Computed values

| formula | space group | case | functional | remark | result |
|---|---|---|---|---|---|
| low-density amorphous InGaZnO4 (5.53 g/cm³) | - | Zn atom (bonded to 5 O; 2.72 Å from the defect) at interstitial H (charge -1; as H on metal; nearest metals Zn at 1.7 Å, Zn at 1.9 Å, Zn at 2.1 Å, Ga at 2.7 Å and Zn at 2.7 Å) | LAK on r²SCAN geometries | such values missed their lab check; a learned potential made the glass; usually not the lowest form at this charge | quadrupole coupling C_Q of ⁶⁷Zn -20.7 MHz |
| fragmentation of gaseous IrF2Cl⁺ to IrF2⁺ and a neutral Cl atom | - | - | ωB97M-V//ωB97X-D3(BJ) | not checked against measurements; a ground state's spin is unsure | dissociation energy at 0 K 2.60 eV |
| ZrBr4(s) | - | molecular crystal, space group Pa-3, 8 formula units per primitive cell, hypothetical packing copied from the Ti analogue | rev-vdW-DF2 | the real compound may be bridged, and far less volatile | mean Zr-Br bond length 2.478 Å; shortest intermolecular Br-Br contact 3.96 Å |
| AlMe2Cl adsorbed on AlN(10-10), with one OH on each top Al and one H on each top N | - | coverage 1.08 per nm², intact | rev-vdW-DF2//r²SCAN+rVV10 | not checked against measurements; counts from the monomer, though the vapour can be largely dimers; the surface is metastable, as it has a lower form | adsorption energy (negative if bound) -1.57 eV |
| gas-phase ion-pair formation e⁻ + ScH(NHMe)2 → Sc(NHMe)2⁺ + H⁻ + e⁻ | - | - | B2GP-PLYP-D3(BJ)//ωB97X-D3(BJ) | not checked against measurements | thermochemical threshold energy at 0 K 8.11 eV |
| cubic C | Fd-3m, cubic | under a constant hydrostatic pressure of 8 GPa, in tension along [100], other stresses relaxed, stress and strain counted from the hydrostatic state | r²SCAN | - | distance between the C-C neighbours that the load stretches most (at 0% tensile strain) 1.532 Å; distance between the C-C neighbours that the load stretches most (at 1% tensile strain) 1.536 Å; distance between the C-C neighbours that the load stretches most (at 2.5% tensile strain) 1.543 Å; distance between the C-C neighbours that the load stretches most (at 5% tensile strain) 1.554 Å; distance between the C-C neighbours that the load stretches most (at 7.5% tensile strain) 1.566 Å; distance between the C-C neighbours that the load stretches most (at 10% tensile strain) 1.579 Å |
| gas-phase reaction TaBr5 + HF → TaFBr4 + HBr | - | - | PBE0-D3(BJ) | - | reaction enthalpy at 298 K -22.4 kJ/mol; reaction entropy at 298 K and 1 bar 12 J/(mol K) |
| dissociation step *COH → *OH + *C on the (110) facet of NiAl terminated by both Al and Ni | - | - | harmonic transition-state theory on r²SCAN+rVV10//rev-vdW-DF2 | the same calculation in rev-vdW-DF2 missed its lab check on barriers | log10 of the forward rate constant in s⁻¹ (200 °C) 9.5; log10 of the forward rate constant in s⁻¹ (300 °C) 10.1; log10 of the forward rate constant in s⁻¹ (400 °C) 10.4; log10 of the backward rate constant in s⁻¹ (300 °C, per site at unit coverages) 0.4 |
| dried amorphous SiO2 surface exposing strained Si sites (free OH density 1.4 nm⁻²) | - | MoCl5 adsorbed on a full inhibitor layer of aniline (bound by aniline → C6H6N* + H*; 1.4 per nm²), 1.45 nm² cell, gas at 10 Pa | transition-state theory on HSE06-D3(BJ)//r²SCAN+rVV10 | not checked against measurements; one patch of a glass that a learned potential made; the slab has a lower form; with estimated vibrations | log10 of the equilibrium fractional coverage by the intact molecule, ignoring reactions (400 °C) -6.2 |
| w-Al0.75Sc0.25N:Ga with Ga at 16.7% of cation sites | - | (0001) film at +1% biaxial strain, one quasi-random Al28Sc12Ga8N48 cell, uniform polarization reversal through the layered hexagonal structure | r²SCAN | the same calculation in r2SCAN+rVV10 missed its lab check; real films switch at far lower fields | intrinsic coercive field from the path's steepest slope (forward) 25.6 MV/cm; intrinsic coercive field from the path's steepest slope (backward) 25.0 MV/cm |
| Li + Cd system (two neutral atoms in free space) | - | lowest electronic state found, relative to the separate atoms | scalar-relativistic LDA | not checked against measurements | interaction energy (0.1 Å apart) 9662.3 eV; interaction energy (0.125 Å apart) 6657.0 eV; interaction energy (0.15 Å apart) 4835.5 eV; interaction energy (0.2 Å apart) 2863.8 eV; interaction energy (0.25 Å apart) 1851.2 eV; interaction energy (0.3 Å apart) 1237.0 eV |
| reaction of adsorbed H2O with adsorbed I to give adsorbed HI and OH on silicon-terminated PtSi(011) (lattice constants b < a < c) | - | - | rev-vdW-DF2 | not checked against measurements | reaction energy (each species adsorbed separately) 0.38 eV |
| polar orthorhombic (Pca21) HfO2 with Sc on 6.25% of the cation sites and Nb on 6.25% of the cation sites | - | stress-free, one quasi-random Hf28Sc2Nb2O64 cell, uniform polarization reversal with the polar and spacer layers swapping roles | PBEsol | the same calculation in r2SCAN+rVV10 missed its lab check; another path to the same state is lower; real films switch at far lower fields | intrinsic coercive field from the path's steepest slope (forward) 15.3 MV/cm; intrinsic coercive field from the path's steepest slope (backward) 15.1 MV/cm |
| tetragonal LuB2C2 | P4/mbm, tetragonal | r2SCAN structure | r²SCAN+SOC + Boltzmann transport with a constant relaxation time | the same calculation in r2SCAN missed its lab check on Hall coefficients for a constant mean free path | ordinary weak-field Hall coefficient at 295 K (negative if electron-like) (field along a) -2.36 ×10⁻¹⁰ m³/C; ordinary weak-field Hall coefficient at 295 K (negative if electron-like) (field along c) -2.88 ×10⁻¹⁰ m³/C; ordinary weak-field Hall coefficient at 295 K (negative if electron-like) (averaged over directions) -2.53 ×10⁻¹⁰ m³/C |
| clean Si0.75Ge0.25(001)-2×1 | - | band of the antisymmetric stretch of H bonded to two Si (one mode per cell) at the reacting site after the step Si2H6(g) → Si2H5* + H* (at the two atoms of one dimer (bare Si and bare Si)), 2.4 nm² cell | PBEsol | not checked against measurements; the product may have lower forms | infrared intensity (per cell, field normal to the surface) 65 km/mol |
| the aqueous cleavage of the Si-O bond of Si(OSiH3)(OH)2-OSiH3 (a cluster model of SiO2) by water (helped by HF) | - | 3 further explicit waters, etchant at 1 mol/L, associative path | ωB97M-V/SMD//B3LYP-D4 | this method missed its lab check | gas-phase electronic part of the Gibbs energy barrier at 25 °C 29.6 kJ/mol; continuum solvation part of the Gibbs energy barrier at 25 °C -11.6 kJ/mol; zero-point part of the Gibbs energy barrier at 25 °C 6.5 kJ/mol; thermal enthalpy part of the Gibbs energy barrier at 25 °C -6.7 kJ/mol; entropic (-TΔS) part of the Gibbs energy barrier at 25 °C 72.1 kJ/mol |
| elementary step C2H5* + O* → CH3CH* + OH* on Co(0001) | - | - | harmonic transition-state theory on RPBE//rev-vdW-DF2 | - | log10 of the forward rate constant in s⁻¹ (200 °C, per site at unit coverages) 2.6; log10 of the forward rate constant in s⁻¹ (300 °C, per site at unit coverages) 4.5; log10 of the forward rate constant in s⁻¹ (400 °C, per site at unit coverages) 5.9; log10 of the backward rate constant in s⁻¹ (300 °C, per site at unit coverages) 4.6 |
| hexagonal Ru | P6_3/mmc, hexagonal | N atoms randomly occupying interstitial sites, 12.0 per 100 lattice sites | PBEsol | - | root-mean-square displacement of the atoms from their lattice sites 0.14 Å; largest principal strain against the perfect crystal at equal volume (in any cell, uncertain by up to 2 points) 1.4 %; mean number of Ru neighbors of an interstitial 6 |
| dissociation of adsorbed CH2CCHC(CH2)O to adsorbed CH2C(O)CHCCH and H on Sc/Si-terminated ScSi(010) (unit cell with c < a < b) | - | - | optB88-vdW//rev-vdW-DF2 | the same calculation in rev-vdW-DF2 missed its lab check | activation barrier from the adsorbed reactant 1.20 eV |
| C at the Σ9 (221)[1-10] symmetric tilt grain boundary in bcc Mo | - | one solute atom per 0.89 nm² | RPBE | only its sign in r2SCAN was checked against measurements | Rice-Wang change in the work of separation per solute atom (negative if embrittling) (solute left where the cleavage finds it) 0.55 eV |
| [Al(N(CH3)2)2(acac)](ad) → [Al(N(CH3)2)(acac)](ad) + N(CH3)2(ad) on CoAl(110) (Al/Co termination) | - | acac: acetylacetonate | RPBE//rev-vdW-DF2 | the program warned about an electronic state; the reactant is unbound in this method, so this means little | activation barrier from the adsorbed reactant 0.94 eV |
| Si-site Mg in free-standing MoSi2N4 single layer | - | - | r²SCAN+rVV10+SOC | such values missed their lab check | transition level above valence band (0/-1) 0.43 eV; transition level below conduction band (0/-1) 1.47 eV; transition level relative to the vacuum level (0/-1) -5.05 eV |
| amorphous In-Zn mixed oxide with a molar In-to-Zn ratio of 5:1 | - | O atom (bonded to 4 In; 3.10 Å from the defect) at interstitial H (charge -1; as a hydroxyl; nearest metals In at 2.5 Å, In at 2.6 Å, In at 2.6 Å, In at 2.7 Å and In at 3.0 Å) | HSE06 on r²SCAN geometries | such values missed their lab check; a learned potential made the glass; it may ionize in a larger cell; metals trap two of the electrons, and in HSE06 such forms are almost never as stable as charge +1; includes a lasting rearrangement of the glass | quadrupole coupling C_Q of ¹⁷O -3.70 MHz |
| triclinic ordered Hf0.5Zr0.5O2 | P-1, triclinic | point defect C_O, an ordered alloy, on the 2i site with 1 Hf + 2 Zr + 1 O neighbours at a mean 2.20 Å | DD-RSH-CAM | - | emission width at 300 K (electron capture at charge +4) 0.85 eV |
| initially bare monoclinic HfO2(-111), after adsorbing 5.3 HF per nm² | - | reaction HF(g) → HF(surface, split or whole), 1.31 nm² cell | RPBE//r²SCAN+rVV10 | not checked against measurements; a rebuilt layer, which a real surface needn't reach | mean reaction energy (from zero up to this coverage) -1.28 eV; mean reaction energy (from 3.1 per nm² up to this coverage) -1.13 eV |
| bare rutile SnO2(110) | - | - | r²SCAN+rVV10 | a thin slab's edges, which may be those of its other face | valence band maximum relative to the vacuum level -7.84 eV; conduction band minimum relative to the vacuum level -6.40 eV |
| gaseous SbH2I | - | name: dihydridoiodoantimony | ωB97M-V without VV10//ωB97X-D3(BJ) | - | dipole moment 1.94 D |
| amorphous Ta2O5 with 4.7 OH per nm², carrying the product of O-H* + Ru(dmbd)(CO)3 → O-Ru(CO)3(dmbd·H)* | - | reaction Ru(CO)3(dmbd·H)* + H2 → RuH(CO)3* + dmbd·H2, 1.27 nm² cell, gas at 10 Pa | transition-state theory on rev-vdW-DF2//r²SCAN+rVV10 | not checked against measurements; one patch of a glass that a learned potential made; the precursor's own reaction is doubtful; the slab has a lower form | Arrhenius activation energy of desorption of the gaseous product (250 °C) 0.67 eV; log10 of the rate constant of desorption of the gaseous product in s⁻¹ (250 °C) 11.7 |
| H/Si(100)-(2×1) (1 ML, one H per dimer atom) | - | surface Si atom (bonded to 3 Si, and to Hf of the adsorbate; 0.2 Å above the adsorbate-free surface's top heavy atom) beside the adsorbed product of the step Si-H* + Hf(MeCp)2Me(OMe) → Si-Hf(MeCp)2(OMe)* + CH4, coverage 0.85 per nm² | HSE06 ΔSCF on r²SCAN+rVV10 geometries | its lab check passed, but had no case like this; the product may have lower forms | core-level Si 2p3/2 binding energy (from the vacuum level of the adsorbate-free surface, calibrated to one measured line) 103.65 eV; core-level Si 2p3/2 binding-energy shift (relative to the substrate's own line) -0.27 eV |
| (0001) surface of fluorinated α-Al2O3, 10.2 F atoms/nm² | - | reaction Al(NMe2)* + F* + Ga(NMe2)3(g) → Al(NMe2)2* + GaF(NMe2)2(g) at a top Al atom (originally bonded to 3 F and 3 O), in a rebuilt form of the surface, 1.37 nm² cell | RPBE//r²SCAN+rVV10 | not checked against measurements; the starting site has a lower form; the surface has many rebuilt forms, and lower ones may exist | reaction energy of the ligand's uptake 0.20 eV |
| hexagonal Re3N | P-6m2, hexagonal | - | PBEsol + Boltzmann transport | the same calculation in r2SCAN missed its lab check | phonon-limited resistivity at 295 K (along a) 15.6 μΩ cm; phonon-limited resistivity at 295 K (along c) 9.61 μΩ cm; phonon-limited resistivity at 295 K (averaged over directions) 12.9 μΩ cm |
| V_O defect in the interface region of a-SiO2 on a-InGaZnO4, interface model 2 | - | 5.7 Å into the amorphous SiO2 from interface 1 | HSE06 | one site in one model; shallow levels aren't counted | stable charge with the Fermi level at the VBM of amorphous InGaZnO4 2 e; stable charge with the Fermi level at the CBM of amorphous InGaZnO4 0.00 e |